Simulation summary

When the gas-phase addition Mo((CH3)3CN)2Cl2 + NH3 → Mo((CH3)3CNH)((CH3)3CN)(NH2)Cl2 is calculated with ωB97X-D3(BJ), the Hirshfeld charge on the Mo in the first reactant is 0.70 e, the H-N distance (reacting bond in the second reactant) is 1.01 Å and the H-N Mayer bond order (reacting bond in the second reactant) is 1.00.
We ran ωB97X-D3(BJ) on the gas-phase addition Mo((CH3)3CN)2(N(CH3)2)2 + N2H4 → Mo((CH3)3CNH)((CH3)3CN)(N(CH3)2)2(NH2NH) and found that its Hirshfeld charge on the Mo in the first reactant is 0.76 e, its H-N distance (reacting bond in the second reactant) is 1.02 Å and its H-N Mayer bond order (reacting bond in the second reactant) is 0.99.
When the gas-phase addition MoO2(acac)2 + Si2H6 → Mo(SiH3O)2(acac)2 (acac: acetylacetonate) is calculated with ωB97X-D3(BJ), the Hirshfeld charge on the Mo in the first reactant is 0.93 e, the Si-Si distance (reacting bond in the second reactant) is 2.33 Å, the Si-Si Mayer bond order (reacting bond in the second reactant) is 0.95 and the Hirshfeld charge on the Si at the reaction site in the second reactant is 0.2 e.